DFT results

r2SCAN run on Ta54O (P4/mmm, no. 123), spin-paired calculation finished: ρ_calc = 16.57 g/cm^3, cohesion energy = 7.94 eV atom⁻¹, DOS at the Fermi level = 1.13 per eV per atom